DFT results

PBEsol on r2SCAN geometries gives Zn dissolved in ZrC (zirconium carbide) (space group #225) (rich limits set by the pure elements or spontaneous vacancies, ignoring other compounds) (remark: the same calculation in r2SCAN missed its lab check; this route is in doubt) a Q (V_Zr mechanism, equilibrium, Zr-rich, from the most stable site) of 12.39 eV and a Q (V_Zr mechanism, equilibrium, C-rich, from the most stable site) of 9.48 eV.